{"formula": "Ti4Ru5Sn", "sg": "No. 123", "xc": "r²SCAN", "DOS(EF) [per eV per atom]": 0.15}
{"formula": "Sc4GaSnO", "sg": "No. 63", "xc": "r²SCAN", "DOS(EF) [per eV per atom]": 0.53}
{"formula": "Sc4Nb2Sn3C3", "sg": "No. 15", "xc": "r²SCAN", "DOS(EF) [per eV per atom]": 0.37}
{"formula": "Cu6ZnSn", "sg": "No. 187", "xc": "r²SCAN", "DOS(EF) [per eV per atom]": 0.31}
{"formula": "SrCu4Sb2", "sg": "P42/mnm", "xc": "r²SCAN", "DOS(EF) [per eV per atom]": 0.27}
{"formula": "Mg16WAl12", "sg": "No. 160", "xc": "r²SCAN", "DOS(EF) [per eV per atom]": 0.35}
{"formula": "Sr8NiRh2", "sg": "No. 2", "xc": "r²SCAN", "DOS(EF) [per eV per atom]": 0.58}
{"formula": "Y2Rh2Zn", "sg": "No. 71", "xc": "r²SCAN", "DOS(EF) [per eV per atom]": 0.49}
{"formula": "Nb2AuSn", "sg": "No. 123", "xc": "r²SCAN", "DOS(EF) [per eV per atom]": 0.43}
{"formula": "YPtZn11", "sg": "No. 12", "xc": "r²SCAN", "DOS(EF) [per eV per atom]": 0.32}
{"formula": "La7Ru2Sn2", "sg": "No. 44", "xc": "r²SCAN", "DOS(EF) [per eV per atom]": 0.91}
{"formula": "Nb3V3Sb2", "sg": "No. 25", "xc": "r²SCAN", "DOS(EF) [per eV per atom]": 0.37}
{"formula": "CaAlGe", "sg": "No. 194", "xc": "r²SCAN", "DOS(EF) [per eV per atom]": 0.20}
{"formula": "SnGe2Te3", "sg": "No. 71", "xc": "r2SCAN+rVV10", "DOS(EF) [per eV per atom]": 0.006}
{"formula": "Sc4GeBiSe2", "sg": "No. 10", "xc": "r²SCAN", "DOS(EF) [per eV per atom]": 0.30}
{"formula": "ScPt9Sb2", "sg": "P4/mmm", "xc": "r²SCAN", "DOS(EF) [per eV per atom]": 0.42}
{"formula": "Ba2GeAsP", "sg": "P21/m", "xc": "r2SCAN+rVV10", "DOS(EF) [per eV per atom]": 0.31}
{"formula": "Hf3MnAl3Si2", "sg": "No. 189", "xc": "r²SCAN", "DOS(EF) [per eV per atom]": 0.39}
{"formula": "Ba8Ni2Au", "sg": "No. 12", "xc": "r²SCAN", "DOS(EF) [per eV per atom]": 0.72}
{"formula": "Ce5Si3", "sg": "I4/mcm", "xc": "r²SCAN", "DOS(EF) [per eV per atom]": 1.16}
{"formula": "CuGaAl", "sg": "No. 129", "xc": "r²SCAN", "DOS(EF) [per eV per atom]": 0.28}
{"formula": "cubic Laves phase YbIr2", "xc": "r²SCAN", "DOS(EF) [per eV per atom]": 1.95}
{"formula": "Y5Se7", "sg": "No. 12", "xc": "r2SCAN+rVV10", "DOS(EF) [per eV per atom]": 0.13}
{"formula": "HfZr2TaN4", "sg": "No. 10", "xc": "r²SCAN", "DOS(EF) [per eV per atom]": 0.34}